{"formula": "C₁₂H₂F₈N₂", "sg": "P2₁/c", "xc": "r2SCAN+rVV10", "absolute value of eQV_zz/h at the nitrogen nucleus [MHz]": 5.53, "max. NQR freq. (N) [MHz]": 4.42}
{"formula": "Al₄Au₄Sr₃", "sg": "I4̄3m", "xc": "r²SCAN", "absolute value of eQV_zz/h at the aluminum nucleus [MHz]": 2.19, "max. NQR freq. (Al) [MHz]": 0.656}
{"formula": "O₆Ra₂RuY", "sg": "Fm3̄m", "xc": "r²SCAN", "absolute value of eQV_zz/h at the ruthenium nucleus [MHz]": 0.350, "max. NQR freq. (Ru) [MHz]": 0.105, "principal component of the electric field gradient at the oxygen site [×10²¹ V/m²]": 5.86, "asymmetry parameter of the electric field gradient at O": 0.03, "absolute value of eQV_zz/h at the oxygen nucleus [MHz]": 3.63, "max. NQR freq. (O) [MHz]": 1.09}
{"formula": "Hf5CuSb3", "sg": "P63/mcm", "xc": "r²SCAN", "absolute value of eQV_zz/h at the antimony nucleus [MHz]": 49.6, "max. NQR freq. (Sb) [MHz]": 13.3}
{"formula": "Mn₂Pt₈Ti", "sg": "C2/m", "xc": "r²SCAN", "absolute value of eQV_zz/h at the manganese nucleus [MHz]": 11.2, "max. NQR freq. (Mn) [MHz]": 3.06}
{"formula": "AcInLi₂O₄", "sg": "I4̄2m", "xc": "r²SCAN", "absolute value of eQV_zz/h at the oxygen nucleus [MHz]": 3.38, "max. NQR freq. (O) [MHz]": 1.01}
{"formula": "GeSnSrZn₂", "sg": "I4mm", "xc": "r²SCAN", "absolute value of eQV_zz/h at the zinc nucleus [MHz]": 6.53, "max. NQR freq. (Zn) [MHz]": 1.96, "principal component of the electric field gradient at the tin site [×10²¹ V/m²]": 11.1, "asymmetry parameter of the electric field gradient at Sn": 0.00, "principal component of the electric field gradient at the germanium site [×10²¹ V/m²]": 7.02, "asymmetry parameter of the electric field gradient at Ge": 0.00}
{"formula": "Bi₃CaSr", "sg": "Pnna", "xc": "r2SCAN+rVV10", "absolute value of eQV_zz/h at the calcium nucleus [MHz]": 0.897, "max. NQR freq. (Ca) [MHz]": 0.181}